orthorhombic Lu3Os [Pnma, orthorhombic], geometry optimized at the r²SCAN level, axis convention c < a < b | r2SCAN + spin-orbit coupling + Boltzmann transport with a constant relaxation time (remark: the same calculation in r2SCAN missed its lab check on Hall coefficients for a constant mean free path) | ordinary weak-field Hall coefficient at 295 K (negative if electron-like) (field along a) -3.70 ×10⁻¹⁰ m³/C | ordinary weak-field Hall coefficient at 295 K (negative if electron-like) (field along b) -15.8 ×10⁻¹⁰ m³/C | ordinary weak-field Hall coefficient at 295 K (negative if electron-like) (field along c) -3.12 ×10⁻¹⁰ m³/C | ordinary weak-field Hall coefficient at 295 K (negative if electron-like) (averaged over directions) -7.54 ×10⁻¹⁰ m³/C
hexagonal ZrIrSn [P-62m, hexagonal], crystal structure from r2SCAN | HSE06 + Boltzmann transport with a constant mean free path (remark: the same calculation in r2SCAN missed its lab check; so anisotropic that a polycrystal's value can lie far from the mean; numerically unsure, as it hardly conducts in one direction) | ordinary weak-field Hall coefficient at 295 K (negative if electron-like) (field along a) 17.5 ×10⁻¹⁰ m³/C | ordinary weak-field Hall coefficient at 295 K (negative if electron-like) (field along c) 175 ×10⁻¹⁰ m³/C | ordinary weak-field Hall coefficient at 295 K (negative if electron-like) (averaged over directions) 69.8 ×10⁻¹⁰ m³/C
orthorhombic Lu5Au2Te2 [Cmce, orthorhombic], structure optimized with r2SCAN, axes chosen so that a > c > b | r2SCAN + Boltzmann transport with a constant mean free path (remark: this method missed its lab check; without dispersion, so weakly bound layers or chains may lie too far apart; so anisotropic that a polycrystal's value can lie far from the mean) | ordinary weak-field Hall coefficient at 295 K (negative if electron-like) (field along a) 5.53 ×10⁻¹⁰ m³/C | ordinary weak-field Hall coefficient at 295 K (negative if electron-like) (field along b) -8.09 ×10⁻¹⁰ m³/C | ordinary weak-field Hall coefficient at 295 K (negative if electron-like) (field along c) 10.8 ×10⁻¹⁰ m³/C | ordinary weak-field Hall coefficient at 295 K (negative if electron-like) (averaged over directions) 2.74 ×10⁻¹⁰ m³/C
Ni3Sn [P63/mmc], r2SCAN structure | LAK + Boltzmann transport with a constant relaxation time (remark: the same calculation in r2SCAN missed its lab check on Hall coefficients for a constant mean free path; the mean Hall coefficient's sign depends on the scattering that is assumed; so anisotropic that a polycrystal's value can lie far from the mean) | ordinary weak-field Hall coefficient at 295 K (negative if electron-like) (field along a) 0.240 ×10⁻¹⁰ m³/C | ordinary weak-field Hall coefficient at 295 K (negative if electron-like) (field along c) -1.45 ×10⁻¹⁰ m³/C | ordinary weak-field Hall coefficient at 295 K (negative if electron-like) (averaged over directions) -0.323 ×10⁻¹⁰ m³/C
MoPt2Si3 [Pmc21], r2SCAN structure, axes a < c < b | HSE06 + Boltzmann transport with a constant mean free path (remark: the same calculation in r2SCAN missed its lab check; so anisotropic that a polycrystal's value can lie far from the mean) | ordinary weak-field Hall coefficient at 295 K (negative if electron-like) (field along a) -4.82 ×10⁻¹⁰ m³/C | ordinary weak-field Hall coefficient at 295 K (negative if electron-like) (field along b) 1.36 ×10⁻¹⁰ m³/C | ordinary weak-field Hall coefficient at 295 K (negative if electron-like) (field along c) 2.33 ×10⁻¹⁰ m³/C | ordinary weak-field Hall coefficient at 295 K (negative if electron-like) (averaged over directions) -0.374 ×10⁻¹⁰ m³/C
AuCu3-type ScPd3, crystal structure from r2SCAN | r2SCAN + Boltzmann transport with a constant mean free path (remark: this method missed its lab check) | ordinary weak-field Hall coefficient at 295 K (negative if electron-like) 2.85 ×10⁻¹⁰ m³/C
bcc Tl, crystal structure from r2SCAN | r2SCAN + Boltzmann transport with a constant relaxation time (remark: this method missed its lab check on Hall coefficients for a constant mean free path; the lattice has imaginary phonons at 295 K in one or more functionals) | ordinary weak-field Hall coefficient at 295 K (negative if electron-like) -0.606 ×10⁻¹⁰ m³/C
tetragonal Ca5Pt3 [I4/mcm, tetragonal], crystal structure from r2SCAN | LAK + Boltzmann transport with a constant mean free path (remark: the same calculation in r2SCAN missed its lab check) | ordinary weak-field Hall coefficient at 295 K (negative if electron-like) (field along a) 1.13 ×10⁻¹⁰ m³/C | ordinary weak-field Hall coefficient at 295 K (negative if electron-like) (field along c) 1.57 ×10⁻¹⁰ m³/C | ordinary weak-field Hall coefficient at 295 K (negative if electron-like) (averaged over directions) 1.27 ×10⁻¹⁰ m³/C
orthorhombic MoCoB [Pnma, orthorhombic], r²SCAN meta-GGA geometry, axes labelled c, a, b from longest to shortest | PBEsol + Boltzmann transport with a constant relaxation time (remark: the same calculation in r2SCAN missed its lab check on Hall coefficients for a constant mean free path) | ordinary weak-field Hall coefficient at 295 K (negative if electron-like) (field along a) 9.32 ×10⁻¹⁰ m³/C | ordinary weak-field Hall coefficient at 295 K (negative if electron-like) (field along b) 15.4 ×10⁻¹⁰ m³/C | ordinary weak-field Hall coefficient at 295 K (negative if electron-like) (field along c) -5.58 ×10⁻¹⁰ m³/C | ordinary weak-field Hall coefficient at 295 K (negative if electron-like) (averaged over directions) 6.39 ×10⁻¹⁰ m³/C
orthorhombic La2Ru3Ge5 [Ibam, orthorhombic], geometry optimized at the r²SCAN level, axis convention c < a < b | PBEsol + Boltzmann transport with a constant relaxation time (remark: the same calculation in r2SCAN missed its lab check on Hall coefficients for a constant mean free path; so anisotropic that a polycrystal's value can lie far from the mean) | ordinary weak-field Hall coefficient at 295 K (negative if electron-like) (field along a) 7.66 ×10⁻¹⁰ m³/C | ordinary weak-field Hall coefficient at 295 K (negative if electron-like) (field along b) 41.7 ×10⁻¹⁰ m³/C | ordinary weak-field Hall coefficient at 295 K (negative if electron-like) (field along c) -1.40 ×10⁻¹⁰ m³/C | ordinary weak-field Hall coefficient at 295 K (negative if electron-like) (averaged over directions) 16.0 ×10⁻¹⁰ m³/C
tetragonal CsCu4Se3 [P4/mmm, tetragonal], crystal structure from r2SCAN | r2SCAN + Boltzmann transport with a constant mean free path (remark: this method missed its lab check; so anisotropic that a polycrystal's value can lie far from the mean) | ordinary weak-field Hall coefficient at 295 K (negative if electron-like) (field along a) 11.0 ×10⁻¹⁰ m³/C | ordinary weak-field Hall coefficient at 295 K (negative if electron-like) (field along c) 8.28 ×10⁻¹⁰ m³/C | ordinary weak-field Hall coefficient at 295 K (negative if electron-like) (averaged over directions) 10.1 ×10⁻¹⁰ m³/C
CsCl-type MgAg, crystal structure from r2SCAN | r2SCAN + spin-orbit coupling + Boltzmann transport with a constant relaxation time (remark: the same calculation in r2SCAN missed its lab check on Hall coefficients for a constant mean free path) | ordinary weak-field Hall coefficient at 295 K (negative if electron-like) -0.061 ×10⁻¹⁰ m³/C
orthorhombic YRuSi [Pnma, orthorhombic], r²SCAN meta-GGA geometry, axes labelled c, a, b from longest to shortest | HSE06 + Boltzmann transport with a constant relaxation time (remark: the same calculation in r2SCAN missed its lab check on Hall coefficients for a constant mean free path; so anisotropic that a polycrystal's value can lie far from the mean) | ordinary weak-field Hall coefficient at 295 K (negative if electron-like) (field along a) 0.142 ×10⁻¹⁰ m³/C | ordinary weak-field Hall coefficient at 295 K (negative if electron-like) (field along b) 14.4 ×10⁻¹⁰ m³/C | ordinary weak-field Hall coefficient at 295 K (negative if electron-like) (field along c) 3.31 ×10⁻¹⁰ m³/C | ordinary weak-field Hall coefficient at 295 K (negative if electron-like) (averaged over directions) 5.95 ×10⁻¹⁰ m³/C
hexagonal SnNbS2 [P63/mmc, hexagonal], crystal structure from r2SCAN | HSE06 + Boltzmann transport with a constant relaxation time (remark: the same calculation in r2SCAN missed its lab check on Hall coefficients for a constant mean free path; the mean Hall coefficient's sign depends on the scattering that is assumed; so anisotropic that a polycrystal's value can lie far from the mean) | ordinary weak-field Hall coefficient at 295 K (negative if electron-like) (field along a) 1.54 ×10⁻¹⁰ m³/C | ordinary weak-field Hall coefficient at 295 K (negative if electron-like) (field along c) 0.255 ×10⁻¹⁰ m³/C | ordinary weak-field Hall coefficient at 295 K (negative if electron-like) (averaged over directions) 1.11 ×10⁻¹⁰ m³/C
D019 Mg3Sn, crystal structure from r2SCAN | HSE06 + Boltzmann transport with a constant relaxation time (remark: the same calculation in r2SCAN missed its lab check on Hall coefficients for a constant mean free path; a component's sign depends on the scattering that is assumed) | ordinary weak-field Hall coefficient at 295 K (negative if electron-like) (field along a) -1.22 ×10⁻¹⁰ m³/C | ordinary weak-field Hall coefficient at 295 K (negative if electron-like) (field along c) 0.954 ×10⁻¹⁰ m³/C | ordinary weak-field Hall coefficient at 295 K (negative if electron-like) (averaged over directions) -0.498 ×10⁻¹⁰ m³/C
cubic Mo3Al2C [P4132, cubic], crystal structure from r2SCAN | r2SCAN + Boltzmann transport with a constant mean free path (remark: this method missed its lab check) | ordinary weak-field Hall coefficient at 295 K (negative if electron-like) 8.86 ×10⁻¹⁰ m³/C
Mg [I4/mmm], r2SCAN structure | PBEsol + Boltzmann transport with a constant mean free path (remark: the same calculation in r2SCAN missed its lab check; in the main functional it relaxed into a higher symmetry; the lattice has imaginary phonons at 295 K in one or more functionals) | ordinary weak-field Hall coefficient at 295 K (negative if electron-like) (field along a) -0.379 ×10⁻¹⁰ m³/C | ordinary weak-field Hall coefficient at 295 K (negative if electron-like) (field along c) -0.382 ×10⁻¹⁰ m³/C | ordinary weak-field Hall coefficient at 295 K (negative if electron-like) (averaged over directions) -0.380 ×10⁻¹⁰ m³/C
cubic Y3Ni6Ga2 [Im-3m, cubic], crystal structure from r2SCAN | HSE06 + Boltzmann transport with a constant relaxation time (remark: the same calculation in r2SCAN missed its lab check on Hall coefficients for a constant mean free path) | ordinary weak-field Hall coefficient at 295 K (negative if electron-like) -12.2 ×10⁻¹⁰ m³/C
D1a WNi4, crystal structure from r2SCAN | r2SCAN + Boltzmann transport with a constant relaxation time (remark: this method missed its lab check on Hall coefficients for a constant mean free path) | ordinary weak-field Hall coefficient at 295 K (negative if electron-like) (field along a) 3.59 ×10⁻¹⁰ m³/C | ordinary weak-field Hall coefficient at 295 K (negative if electron-like) (field along c) 1.21 ×10⁻¹⁰ m³/C | ordinary weak-field Hall coefficient at 295 K (negative if electron-like) (averaged over directions) 2.80 ×10⁻¹⁰ m³/C
hexagonal LaRu3B2 [P6/mmm, hexagonal], crystal structure from r2SCAN | r2SCAN + Boltzmann transport with a constant relaxation time (remark: this method missed its lab check on Hall coefficients for a constant mean free path) | ordinary weak-field Hall coefficient at 295 K (negative if electron-like) (field along a) 1.34 ×10⁻¹⁰ m³/C | ordinary weak-field Hall coefficient at 295 K (negative if electron-like) (field along c) 0.309 ×10⁻¹⁰ m³/C | ordinary weak-field Hall coefficient at 295 K (negative if electron-like) (averaged over directions) 0.997 ×10⁻¹⁰ m³/C
rock-salt LuS [Fm-3m] | RPBE + Boltzmann transport with electron-phonon scattering (remark: the same calculation in r2SCAN missed its lab check on Hall coefficients for a constant mean free path; the phonons aren't converged) | ordinary weak-field Hall coefficient at 295 K (negative if electron-like) -2.06 ×10⁻¹⁰ m³/C | phonon-limited Hall mobility at 295 K 5.9 cm²/(V s)
LiLaGe2 [Pnma], r2SCAN structure, axes b < a < c | PBEsol + Boltzmann transport with a constant relaxation time (remark: the same calculation in r2SCAN missed its lab check on Hall coefficients for a constant mean free path; so anisotropic that a polycrystal's value can lie far from the mean) | ordinary weak-field Hall coefficient at 295 K (negative if electron-like) (field along a) -7.39 ×10⁻¹⁰ m³/C | ordinary weak-field Hall coefficient at 295 K (negative if electron-like) (field along b) -3.83 ×10⁻¹⁰ m³/C | ordinary weak-field Hall coefficient at 295 K (negative if electron-like) (field along c) -0.579 ×10⁻¹⁰ m³/C | ordinary weak-field Hall coefficient at 295 K (negative if electron-like) (averaged over directions) -3.93 ×10⁻¹⁰ m³/C
pyrite-type NiAs2 [Pa-3], r2SCAN structure | HSE06 + Boltzmann transport with a constant relaxation time (remark: the same calculation in r2SCAN missed its lab check on Hall coefficients for a constant mean free path) | ordinary weak-field Hall coefficient at 295 K (negative if electron-like) 22.1 ×10⁻¹⁰ m³/C
orthorhombic Au2PbP2 [Cmcm, orthorhombic], crystal structure from r2SCAN, cell edges a, c, b in order of increasing length | r2SCAN + Boltzmann transport with a constant relaxation time (remark: this method missed its lab check on Hall coefficients for a constant mean free path) | ordinary weak-field Hall coefficient at 295 K (negative if electron-like) (field along a) 3.82 ×10⁻¹⁰ m³/C | ordinary weak-field Hall coefficient at 295 K (negative if electron-like) (field along b) -1.52 ×10⁻¹⁰ m³/C | ordinary weak-field Hall coefficient at 295 K (negative if electron-like) (field along c) 0.221 ×10⁻¹⁰ m³/C | ordinary weak-field Hall coefficient at 295 K (negative if electron-like) (averaged over directions) 0.840 ×10⁻¹⁰ m³/C